First-principles data

Q: What does DFT-r2SCAN give for PbSiCSe (R3m) (at 2 GPa)?
A: The average volume per atom is 22.7 Å^3/atom.

Q: What does HSE06@PBE give for orthorhombic MgCd4Te5 (Imm2, No. 44) (+3.6% isotropic strain within the (010) plane)?
A: The theoretical min. direct gap is 1.180 eV.

Q: What does PBE+D3(BJ) give for Sb4Se3Te3 (Pm)?
A: The shortest Sb nearest-neighbour distance is 2.634 Å and the longest Sb bond length in the first coordination shell is 3.527 Å.

Task: estimate the DFT-PBEsol result for rock salt scandium nitride (-3% isotropic strain within the (001) plane).
Answer: mass density 4.604 g/cc, average nearest-neighbor distance ⟨dNN⟩ 2.166 Å, shortest N nearest-neighbour distance 2.166 Å, longest N bond length in the first coordination shell 2.267 Å and strain perpendicular to the (001) plane 1.564 %
As measured, unstrained ScN (cubic, Fm-3m) has a density of 4.21 g/cm³ (theoretical (fully dense) density).

Q: What does DFT-PBE give for rhombohedral LiCuO2 (R-3m, No. 166) (remark: not the ground state)?
A: The theoretical band gap Eg is 0.00 eV.

Q: What does DFT (LDA) give for orthorhombic Ba2PdO3 (Immm, No. 71) (+3% isotropic strain within the (001) plane)?
A: The theoretical band gap Eg is 0.00 eV.

Task: estimate the DFT-PBE result for monoclinic Ge6SSe2Te3 (C2, No. 5).
Answer: ΔEf -0.13 eV atom⁻¹

Q: What does PBE+U give for monoclinic K2Ni3O4 (C2/c, No. 15)?
A: The average volume per atom is 14.7 Å^3/atom.